crystal	system	theory	remark	d_min(O_ads-Al_surf) [Å]	largest change in C-O bond length on adsorption [Å]	largest change in C-H bond length on adsorption [Å]	largest change in O-H bond length on adsorption [Å]
MeOH adsorbed on amorphous Al2O3 with 7.2 OH per nm²	coverage 0.90 per nm², intact	r²SCAN+rVV10	one small patch, and a learned potential made the glass; the surface is metastable, as it has a lower form	1.98	0.027	-0.006	0.006